First-principles data

| compound | space group | case | method | volume [Å³/atom] |
|---|---|---|---|---|
| Al2BPAs2 | P3m1, no. 156 | external pressure of 12 GPa | PET-MAD-S 1.6 (machine-learned potential) | 17.0 |
| copper nickel oxide (CuNiO2) | C2/m, no. 12 | (001) in-plane biaxial strain of -1% | DFT-PBEsol | 9.2 |